Computed values

Ti$_{2}$HfN$_{2}$O (No. 107), biaxially strained by -3% in the (001) plane | DFT (LDA) | DOS near E$_{F}$ (about ±0.2 eV): 0.380 states/eV per atom | E$_{strain}$: 42.12 meV per atom | average of the two in-plane principal stresses (tension taken as positive): -23.56 GPa
Zr$_{3}$HfSe$_{8}$ (No. 25) | DFT-PBE | calculated direct band gap: 0.413 eV